Simulation summary

With r2SCAN+rVV10, we obtain for the band of the skeletal bend at C bonded to three C and N (mixed with the skeletal bend at Mo bonded to four N; rock of CH3 bonded to C; one mode per cell) at the reacting site after the step N-H* + Mo(NtBu)2(NMe2)2 → N-Mo(NtBu)2(NMe2)* + HNMe2 on β-Si3N4(0001) covered with NH2 (6.0 nm⁻²) and NH (6.0 nm⁻²) (A_cell = 1.5 nm²) (remark: not checked against measurements; the product may have lower forms) an IR intensity per cell with the field normal to the surface of 0.6 km/mol.

With PBEsol on r2SCAN geometries, we obtain for the O PKA in SiO2 (silicon(IV) oxide) (α-quartz lattice, CN = 2 (Si), N_atoms = 180, T = 0 K, angle of recoil to [10-10] ≈ 3°, to an outward bond vector = 28°, impact parameter b = 0.8 Å for Si at 1.4 Å along the recoil direction, E_PKA = 35.7 eV, single run) (remark: not checked against measurements) an excess potential energy ΔE_pot over the pristine lattice at the trajectory's highest-energy snapshot of 23.12 eV.

With ωB97M-V/SMD//B3LYP-D4, we obtain for the aqueous cleavage of the Sc-N bond of Sc(OH)2(H2O)-NHSc(OH)2(H2O) (a cluster model of ScN) by water (3 further explicit waters, in pure water, hydrolysis) (remark: this method missed its lab check; includes the metal's uptake of water; the metal may hold too few waters; forms with a further bridge, which can be much lower, were left out) a Gibbs free energy of the product complex relative to the separated reactants at 25 °C of -128.2 kJ mol⁻¹.

Calculations on a C atom (in C5HF6O2; bonded to O and 2 C; one of 2 alike) of reacted hexafluoroacetylacetone (enol) (split into C5HF6O2 (on Sn) and H (on O)) on bare rutile SnO2(110) (coverage 0.78 per nm²) with r2SCAN ΔSCF on r2SCAN+rVV10 geometries (remark: not checked against measurements; other products may be lower; less sure, as electrons probably drifted into a level that the hole pulls down) yield a core-level C 1s binding-energy shift (relative to C bonded to O and 2 C in gaseous Hhfac, a mean over 2 such atoms) of -1.02 eV and a final-state (screening) part of the C 1s shift (relative to C bonded to O and 2 C in gaseous Hhfac, a mean over 2 such atoms) of -1.68 eV.